Sc3PtSi3 in Pnma, dilute B solute on Si's site by DFT-r2SCAN (remark: with a chemical potential of -1.2 eV for the replaced atom) → ΔH_sol (elemental solute reference) -0.43 eV
monoclinic ZrO2 in P21/c, Ca on Zr's site next to F on O's site by DFT-r2SCAN (remark: the host may rearrange around Ca_Zr–F_O(+1)) → (+/−) level relative to the valence band maximum 0.35 eV